First-principles data

formula & symmetry & case & theory & result \\
\hline
tetragonal CrCu2 & I4/mmm, no. 139 & constrained to the CrAu2 lattice & HSE06 & near-Fermi-level density of states (DOS, window half-width ≈ 0.4 eV) 0.291 states/eV per atom; maximum spin magnetic moment on a single atom 4.169 Bohr magnetons \\
tetragonal Y6Ir4AgAu & I4/mmm, no. 139 & - & rev-vdW-DF2 & near-Fermi-level density of states (DOS, window half-width ≈ 0.4 eV) 0.576 states/eV per atom \\